{"compound": "bare anatase TiO2(101)", "system": "reaction Si2Cl6 → SiCl3* + SiCl3* (dissociative adsorption; SiCl3 = trichlorosilyl), 1.16 nm² cell", "method": "r2SCAN+rVV10", "length of the newly formed Si–O bond in the product [Å]": 1.61, "length of the newly formed Si–Ti bond in the product [Å]": 2.68}